HgCdSSe (Pmm2), (001) biaxial strain, ε = +1.2%; DFT (r2SCAN); E(ε) − E(0) 0.910 meV per atom; mean in-plane stress σ∥ (positive = tensile) 0.485 GPa